At the DFT (LDA) level, a neutral C interstitial defect in Hf3Cu4Ge2 in P-62m (27-atom cell, from the pure elements) shows a formation energy of 0.5 eV.